Simulation summary

Ca2Ni3PtGe4 (space group P-4m2) / DFT (r2SCAN) / states at the Fermi level 0.43 per eV per atom